First-principles data

crystal, space group, case, functional, remark, energy of formation [eV]
In4Ga2N5As, P1, "neutral Ga interstitial, 24-atom supercell, referenced to the pure elements", MACE-MPA-0 (machine-learned potential), doubtful: a label or description may not fit the structure that was computed, 2.4
Ti2TaRuAl4, Pmm2, "neutral Ti on the Ta site, 32-atom supercell, referenced to the pure elements", DFT-HSE06, doubtful: it includes the strain energy of another functional's geometry, -0.4
VAu4, Fmmm, "neutral Au vacancy (next to 12 Au), supercell size: 30 atoms, chemical potential limit: V-rich", MACE-MPA-0 (machine-learned potential), -, 0.4
MnCu3Te4, P-43m, "neutral Mn on the Te site, 32-atom supercell, referenced to the pure elements", DFT-PBEsol, -, 2.6
IrIn3, Cmcm, "neutral In vacancy (12-fold site), supercell size: 24 atoms, chemical potential limit: In-rich", r2SCAN+SOC, -, 1.3
Na2ScTlCl6, R3, "neutral Sc on the Tl site, 40-atom supercell, referenced to the pure elements", DFT-PBEsol, -, 0.3
Sc4Rh2PtGa, R-3m, "neutral Sc vacancy (14-fold site), 32-atom supercell, referenced to the pure elements", PET-OMat-S (machine-learned potential), -, 1.9
Hf2RuSi2, C2/m, "neutral Ru vacancy, 30-atom supercell, referenced to the pure elements", DFT-r2SCAN, -, 2.3
BaLaAgS3, C2/m, "neutral Ag vacancy, 36-atom supercell, referenced to the pure elements", DFT-HSE06, doubtful: it includes the strain energy of another functional's geometry, 1.5
CsAgAu2Se2, C2/m, "neutral Se on the Ag site, 36-atom supercell, referenced to the pure elements", DFT-r2SCAN, -, 1.4
Mg4In4Sn, I4/mmm, "neutral Sn interstitial, 27-atom cell, from the pure elements", DFT-r2SCAN, -, 2.2
Mg2SiO4, I-42d, "neutral Si interstitial, 56-atom cell, from the pure elements", DFT-HSE06, -, 6.0
PdNiCuIn2, P3m1, "neutral Pd interstitial, 30-atom supercell, referenced to the pure elements", DFT-HSE06, doubtful: it includes the strain energy of another functional's geometry, -2.0
Nb3Mo3SnGe, R3, "neutral Ge on the Mo site, 32-atom supercell, referenced to the pure elements", PET-MAD-S 1.6 (machine-learned potential), -, 1.3
ThCo9Si2, I41/amd, "neutral Co vacancy (10-fold site), 24-atom cell, from the pure elements", PET-OMat-S (machine-learned potential), -, 1.5
KH3Cu2P2O8F2, C2/m, "neutral O vacancy (site 2 of 3), 36-atom supercell, referenced to the pure elements", MS-PBEl, doubtful: it includes the strain energy of another functional's geometry, 3.6
Ga4BAs4Sb, R3m, "neutral Sb-on-As antisite (site 3 of 4), 40-atom cell, from the pure elements", DFT-PBEsol, -, 0.7
HfZr2TaN4, P3m1, "neutral N vacancy (next to 3 Hf and 3 Zr), 32-atom supercell, referenced to the pure elements", PET-OMat-S (machine-learned potential), -, 3.5
PdPtSn, P31m, "neutral Pt on the Sn site (next to 6 Pd and 3 Pt), 27-atom supercell, referenced to the pure elements", DFT-PBEsol, -, 1.8
NbPd6Zn, P4/mmm, "neutral Pd vacancy (next to 2 Nb, 8 Pd and 2 Zn), 32-atom supercell, referenced to the pure elements", r2SCAN-L, doubtful: it includes the strain energy of another functional's geometry, 1.6
L21 ZrAu2In, -, "neutral H interstitial defect, 32-atom supercell, referenced to the pure elements", DFT-PBEsol, doubtful, 1.0
Pt5InGe, P4/mmm, "neutral In vacancy, 28-atom cell, from the pure elements", MS-PBEl, doubtful: it includes the strain energy of another functional's geometry, 3.5
RbLiWO4, I-4, "neutral Li vacancy, 28-atom supercell, referenced to the pure elements", DFT-PBEsol, -, 5.7
Sr2Au2Sb, C2/m, "neutral Au interstitial, 30-atom cell, from the pure elements", DFT (LDA), doubtful: it includes the strain energy of another functional's geometry, 0.5
Sr5Pd2Sn, Fmmm, "neutral Sn interstitial, 32-atom supercell, referenced to the pure elements", DFT-HSE06, doubtful: it includes the strain energy of another functional's geometry, -0.4
HgZn3SSe3, P1, "neutral Hg on the Zn site (next to 2 S and 2 Se), 32-atom supercell, referenced to the pure elements", SevenNet-l3i5 (machine-learned potential), -, 1.2
ScHf4In5, P4/mmm, "neutral Hf on the Sc site, 40-atom supercell, referenced to the pure elements", r2SCAN+SOC, doubtful: it includes the strain energy of another functional's geometry, 0.7
Cd2HgSeTe2, Cm, "neutral Te vacancy (next to 2 Cd and 2 Hg), 36-atom supercell, referenced to the pure elements", DFT-r2SCAN, -, 1.9
Hg5ZnS6, P3m1, "neutral S vacancy (site 6 of 6), 36-atom supercell, referenced to the pure elements", DFT-PBEsol, -, 1.3
Co5NiSe8, I-4m2, "neutral Ni interstitial, 28-atom supercell, referenced to the pure elements", MACE-MPA-0 (machine-learned potential), -, 0.7
BiTaO4, Pnc2, "neutral Bi on the Ta site, 24-atom supercell, referenced to the pure elements", DFT (LDA), doubtful: it includes the strain energy of another functional's geometry, 7.1
Mg6VZnO8, P4/mmm, "neutral Mg vacancy (site 3 of 3), 32-atom supercell, referenced to the pure elements", DFT-PBEsol, -, 2.1